Q: What does PET-MAD-S 1.6 (machine-learned potential) give for YScCS in P63mc?
A: The formation energy per atom is -1.54 eV atom⁻¹.

Task: estimate the BEEF-vdW result for ZrTi2CdIn2 in I4/mmm.
Answer: formation energy per atom -0.10 eV atom⁻¹

Task: estimate the SG4 result for TlIrTe2 in P-3m1.
Answer: formation energy per atom -0.22 eV atom⁻¹

Q: What does DFT-LDA give for Mn2SnTe4 in Cmmm (remark: not the ground state)?
A: The formation energy per atom is -0.03 eV atom⁻¹.

Q: What does DFT (r2SCAN) give for Ta2Sn in I4/mmm?
A: The formation energy per atom is -0.03 eV atom⁻¹.

Task: estimate the hybrid DFT (HSE06) result for Co2HfGe2 in I4/mmm.
Answer: formation energy per atom -0.26 eV atom⁻¹

Q: What does PET-MAD-S 1.6 (machine-learned potential) give for Mg4CuGa in I422?
A: The formation energy per atom is -0.12 eV atom⁻¹.

Q: What does PET-OMat-S+D3(BJ) (machine-learned potential) give for Cs2TeCl4Br2 in I4/mmm?
A: The formation energy per atom is -1.56 eV atom⁻¹.

Task: estimate the DFT (PBEsol) result for RuSi in Cmcm.
Answer: formation energy per atom -0.13 eV atom⁻¹
Experimentally, RuSi (phase not stated) has a formation enthalpy of -84.5 kJ/mol (298 K).

Task: estimate the RPA@r²SCAN result for TaHfVN3 in P-6.
Answer: formation energy per atom -1.14 eV atom⁻¹

Q: What does DFT-LDA give for TaRh2 in Cmmm?
A: The formation energy per atom is -0.61 eV atom⁻¹.

Q: What does DFT-LDA give for KNa3C4N4 in Pm?
A: The formation energy per atom is -0.13 eV atom⁻¹.

Task: estimate the WC result for Li2HgSiSe3Te in Cm (remark: doubtful: it includes the strain energy of another functional's geometry).
Answer: formation energy per atom -0.63 eV atom⁻¹

Task: estimate the hybrid DFT (HSE06) result for NiAg4 in I4/m.
Answer: formation energy per atom 0.18 eV atom⁻¹

Task: estimate the DFT (PBEsol) result for NaTlTe2 in R-3m.
Answer: formation energy per atom -0.30 eV atom⁻¹

Task: estimate the DFT (r2SCAN) result for NiAs-type MgTe in P63/mmc.
Answer: formation energy per atom -1.00 eV atom⁻¹
In experiments on MgTe (wurtzite, P63mc), the formation enthalpy is -209.2 kJ/mol (298 K).

Q: What does DFT (r2SCAN) give for ordered BePbP0.5As1.5 in C2?
A: The formation energy per atom is -0.11 eV atom⁻¹.

Task: estimate the MACE-MPA-0+D3(BJ) (machine-learned potential) result for ScSb3Se4Te2 in Cm.
Answer: formation energy per atom -0.55 eV atom⁻¹

Q: What does DFT (r2SCAN) give for Cs6OS2 in P-3m1?
A: The formation energy per atom is -1.17 eV atom⁻¹.

Task: estimate the RPA@PBEsol result for NbFeCoSi in F-43m (remark: doubtful: it includes the strain energy of another functional's geometry).
Answer: formation energy per atom -0.32 eV atom⁻¹

Q: What does optB88-vdW give for BaIrRh in Imma (remark: doubtful: it includes the strain energy of another functional's geometry)?
A: The formation energy per atom is -0.23 eV atom⁻¹.

Q: What does DFT (r2SCAN) give for Ba3ZrSn2O9 in P-3m1?
A: The formation energy per atom is -2.86 eV atom⁻¹.

Task: estimate the MACE-MPA-0 (machine-learned potential) result for Li6InSn in P-6m2.
Answer: formation energy per atom -0.27 eV atom⁻¹

Q: What does PET-MAD-S 1.6 (machine-learned potential) give for Ba2SH2 in I4/mmm?
A: The formation energy per atom is -1.31 eV atom⁻¹.